Simulation summary

Crystal  Space group  Case  Method  Surface energy σ [J m-2]
ZrPdSi  P-62m  (10-10) surface, 5.7 Å film  DFT (r2SCAN)  2.4